Computed values

r2SCAN meta-GGA predicts that trigonal F6 K1 Li1 Si1 in P312 has a clamped-ion dielectric permittivity ε(∞) of 1.80.

r2SCAN meta-GGA gives tetragonal P4 Pd1 Si3 in I-42m a clamped-ion dielectric permittivity ε(∞) of 16.36.

r2SCAN meta-GGA predicts that Sc2Ge2O7 in I-42d has a clamped-ion dielectric permittivity ε(∞) of 4.39, a frequency of the softest optical mode at the Brillouin-zone center of 18 cm-1, a wavenumber of the highest vibrational mode at the Brillouin zone center with TO–LO splitting of 841 cm-1 and an average frequency of the IR-active modes of 89 cm-1.

r2SCAN meta-GGA predicts that RbK2ScV2O8 in P-3m1 has a clamped-ion dielectric permittivity ε(∞) of 3.36, a frequency of the softest optical mode at the Brillouin-zone center of 59 cm-1 and a wavenumber of the highest vibrational mode at the Brillouin zone center with TO–LO splitting of 996 cm-1.

r2SCAN meta-GGA gives NaHgSe in C2/m a clamped-ion dielectric permittivity ε(∞) of 5.79, a frequency of the softest optical mode at the Brillouin-zone center of 44 cm-1 and a wavenumber of the highest vibrational mode at the Brillouin zone center with TO–LO splitting of 230 cm-1.

HSE06 hybrid DFT predicts that orthorhombic H4 Mg1 Sr1 in Cmc21 has a clamped-ion dielectric permittivity ε(∞) of 3.78, a frequency of the softest optical mode at the Brillouin-zone center of 82 cm-1 and a wavenumber of the highest vibrational mode at the Brillouin zone center with TO–LO splitting of 1440 cm-1.

r2SCAN meta-GGA gives monoclinic C2 Li1 O2 in C2/m a clamped-ion dielectric permittivity ε(∞) of 2.77, a minimum optical vibrational frequency of 90 cm-1, a wavenumber of the highest vibrational mode at the Brillouin zone center with TO–LO splitting of 1850 cm-1 and an in-phase vibration frequency of Li and its periodic replicas of 410 cm-1.

r2SCAN meta-GGA gives orthorhombic C6 N6 Os1 Zn2 in Immm a clamped-ion dielectric permittivity ε(∞) of 2.62.

r2SCAN meta-GGA gives Na2PtS2 in Cmc21 a clamped-ion dielectric permittivity ε(∞) of 5.70, a frequency of the softest optical mode at the Brillouin-zone center of 29 cm-1 and a wavenumber of the highest vibrational mode at the Brillouin zone center with TO–LO splitting of 357 cm-1.

r2SCAN meta-GGA gives ZnC2N3 in C2/m a clamped-ion dielectric permittivity ε(∞) of 3.13.

r2SCAN meta-GGA predicts that orthorhombic I1 S1 Y1 in Pmmn has a clamped-ion dielectric permittivity ε(∞) of 4.41.

HSE06 hybrid DFT gives orthorhombic I1 La1 O2 Pb1 in Cmcm a clamped-ion dielectric permittivity ε(∞) of 4.82, a frequency of the softest optical mode at the Brillouin-zone center of 50 cm-1 and a wavenumber of the highest vibrational mode at the Brillouin zone center with TO–LO splitting of 539 cm-1.

r2SCAN meta-GGA gives rhombohedral silver antimony sulfide in R-3m a clamped-ion dielectric permittivity ε(∞) of 18.50.

r2SCAN meta-GGA predicts that monoclinic Ba1 C2 N2 Se2 in C2/c has a clamped-ion dielectric permittivity ε(∞) of 3.50.

r2SCAN meta-GGA predicts that monoclinic Cl1 O4 Ta1 in Pc has a clamped-ion dielectric permittivity ε(∞) of 4.15.

r2SCAN meta-GGA predicts that tetragonal Be1 Ge1 O4 Pb1 in I-4 has a clamped-ion dielectric permittivity ε(∞) of 3.92, a frequency of the softest optical mode at the Brillouin-zone center of 63 cm-1, a wavenumber of the highest vibrational mode at the Brillouin zone center with TO–LO splitting of 887 cm-1 and an average frequency of the IR-active modes of 69 cm-1.

HSE06 hybrid DFT gives monoclinic rubidium dititanate in C2/m a clamped-ion dielectric permittivity ε(∞) of 3.19, a frequency of the softest optical mode at the Brillouin-zone center of 55 cm-1 and a wavenumber of the highest vibrational mode at the Brillouin zone center with TO–LO splitting of 948 cm-1.

r2SCAN meta-GGA gives TeCl in C2/m a clamped-ion dielectric permittivity ε(∞) of 8.36.

r2SCAN meta-GGA predicts that BaB2P4 in C2 has a clamped-ion dielectric permittivity ε(∞) of 7.68.

r2SCAN meta-GGA gives monoclinic Al1 Hg1 S2 in C2/m a clamped-ion dielectric permittivity ε(∞) of 5.89.

r2SCAN meta-GGA predicts that rhombohedral O12 Te1 Y6 in R-3 has a clamped-ion dielectric permittivity ε(∞) of 3.86, a frequency of the softest optical mode at the Brillouin-zone center of 119 cm-1 and a wavenumber of the highest vibrational mode at the Brillouin zone center with TO–LO splitting of 702 cm-1.

r2SCAN meta-GGA gives Rb2NaLu3F12 in P21/m a clamped-ion dielectric permittivity ε(∞) of 2.01, a frequency of the softest optical mode at the Brillouin-zone center of -18 cm-1 and a wavenumber of the highest vibrational mode at the Brillouin zone center with TO–LO splitting of 550 cm-1.

r2SCAN meta-GGA predicts that orthorhombic Au1 Na1 Se1 in Cmcm has a clamped-ion dielectric permittivity ε(∞) of 5.57, a frequency of the softest optical mode at the Brillouin-zone center of 11 cm-1 and a wavenumber of the highest vibrational mode at the Brillouin zone center with TO–LO splitting of 239 cm-1.

r2SCAN meta-GGA predicts that orthorhombic O4 Sn1 Ti1 in Pnc2 has a clamped-ion dielectric permittivity ε(∞) of 5.07, a frequency of the softest optical mode at the Brillouin-zone center of 155 cm-1 and a wavenumber of the highest vibrational mode at the Brillouin zone center with TO–LO splitting of 812 cm-1.